Q: What does r2SCAN+rVV10 give for HfO<sub>2</sub>:Sr (3.12 cat%) in the monoclinic P21/c phase with compensating V_O on 1.56% of sites (clamped to the polar phase's (111) plane at +3% biaxial strain, in its own lowest orientation, one quasi-random Hf31SrO63 cell)?
A: The effective coordination of Sr atoms is 5.8, the mean interatomic distance from Sr to its bonded neighbors is 2.412 Å, the effective coordination of Hf atoms is 6.6, the mean interatomic distance from Hf to its bonded neighbors is 2.126 Å, the effective coordination of O atoms is 3.3 and the mean interatomic distance from O to its bonded neighbors is 2.126 Å.

Task: estimate the ωB97M-V//r2SCAN+rVV10 result for the reaction H* + H* → H2(g) (recombinative desorption; both atoms leave one Si atom) with both atoms from the first of two neighbouring top atoms that aren't dimerised (SiH-H and SiH-H) on H-covered Si(001)-2×1 (2.36 nm² cell) (remark: not checked against measurements).
Answer: ΔE<sub>rxn</sub> (separated products) 1.89 eV and ΔE(ads. products), pre-desorption reaction energy 2.05 eV